DFT results

Within harmonic transition-state theory on rev-vdW-DF2, the reaction Ru(chd)(CO)3* → Ru(chd)(CO)2* + CO* on Al-terminated RuAl(100) precovered with 22.3 Ru per nm² (1.61 nm² cell, chd: 1,3-cyclohexadiene) (remark: this method missed its lab check on clean surfaces' barriers; the barrier may be too high, as the path starts above the reactants' lowest state; the search may have missed a lower arrangement of the layer; may be too fast, as any rise to the separated fragments isn't counted) is found to have a log10 γ at 300 °C, γ = reaction probability per gas-surface collision of 0.0.